At the RPBE//rev-vdW-DF2 level, CH2CHCHCH2 on Mo(110) (remark: the same calculation in rev-vdW-DF2 missed its lab check on binding energies) shows an adsorption free energy in the harmonic approximation at 200 °C and 10 Pa of -0.20 eV, an adsorption free energy in the harmonic approximation at 300 °C and 10 Pa of 0.09 eV and an adsorption free energy in the harmonic approximation at 400 °C and 10 Pa of 0.38 eV.
According to RPBE//rev-vdW-DF2, Ru(CH2CHCHCH2)(CO)3 on Ru(0001) (remark: the same calculation in rev-vdW-DF2 missed its lab check on binding energies) has an adsorption free energy in the harmonic approximation at 200 °C and 10 Pa of -0.18 eV, an adsorption free energy in the harmonic approximation at 300 °C and 10 Pa of 0.13 eV and an adsorption free energy in the harmonic approximation at 400 °C and 10 Pa of 0.45 eV.
At the optB88-vdW//rev-vdW-DF2 level, CH3CHCH2 on a tetragonal MoSi2(110) surface terminated by both Mo and Si atoms (remark: the same calculation in rev-vdW-DF2 missed its lab check on binding energies) shows an adsorption free energy in the harmonic approximation at 200 °C and 10 Pa of 0.20 eV, an adsorption free energy in the harmonic approximation at 300 °C and 10 Pa of 0.48 eV and an adsorption free energy in the harmonic approximation at 400 °C and 10 Pa of 0.77 eV.